Simulation summary

## clean TiN(100) surface, surface Ti atom (bonded to 5 N, and to Cl of the adsorbate; 0.1 Å below the adsorbate-free surface's top heavy atom; one of 3 alike) beside intact adsorbed Si(nPr)Cl3, adsorbate coverage of 0.86 per nm²
r2SCAN+rVV10 results
remark: at best metastable, as a reacted form is lower; a bond of the surface opens
shortest bond length Ti-N: 2.03 Å
longest bond length Ti-N: 2.30 Å
bond length Ti-Cl (to the adsorbate): 2.50 Å